First-principles data

Mg2MnSe3 [C2/m], Sb substituting for Se (site 2 of 2), 1 in 18 by RPBE → calculated maximum bandgap in the neighbourhood of the Fermi energy 1.093 eV, calculated energy gap between occupied and unoccupied states 0.000 eV
TiTaSi4 [#22], (1 1 0) surface plane, t_film = 6.2 Å by LDA → surface energy per unit area 2.83 J/m2